First-principles data

low-density a-InGaZnO4 model with ρ = 5.53 g·cm⁻³, O atom (bonded to 2 In and 1 Zn; 3.34 Å from the defect) at interstitial H (charge -1; as H on metal; nearest metals Zn at 1.7 Å, In at 1.9 Å, Zn at 2.9 Å, In at 2.9 Å and In at 3.4 Å) / r2SCAN (remark: such values missed their lab check; a learned potential made the glass; usually not the lowest form at this charge) / NQCC C_Q for ¹⁷O 2.03 MHz / quadrupolar asymmetry parameter ηQ 0.78